Simulation summary

Within r2SCAN, monoclinic CaCuO(PO4) [C2/c] (remark: the magnetic order is undecided) is found to have a magnetic moment of 0.10 Bohr magnetons per atom.

trigonal Mg3Cl5F [P31m] was studied in r2SCAN+rVV10, where its volumetric mass density equals 2.36 g/cm3, its decomposition energy ΔEd (compound minus competing phases) equals 50 meV per atom and its cohesive energy per atom equals 3.89 eV/atom.